Computed values

RuCl₄(g) + 2 CH₃OH(g) → Ru(s) + 2 HCHO(g) + 4 HCl(g) | r2SCAN+rVV10//rev-vdW-DF2 (remark: this method missed its lab check, putting depositions too far uphill) | E_elec(products) − E_elec(reactants) 0.81 eV | Gibbs reaction energy at 200 °C, all gases at 1 bar each -1.52 eV | Gibbs reaction energy at 300 °C, all gases at 1 bar each -1.90 eV | Gibbs reaction energy at 400 °C, all gases at 1 bar each -2.28 eV
reaction Mo((CH3)3CN)2(N(CH3)2)2(g) + 3 H2(g) → Mo(s) + 4 HCN(g) + 8 CH4(g) | r2SCAN+rVV10//rev-vdW-DF2 (remark: this method missed its lab check, putting depositions too far uphill) | E_elec(products) − E_elec(reactants) 2.34 eV | Gibbs reaction energy at 200 °C, all gases at 1 bar each -3.86 eV | Gibbs reaction energy at 300 °C, all gases at 1 bar each -5.07 eV | Gibbs reaction energy at 400 °C, all gases at 1 bar each -6.27 eV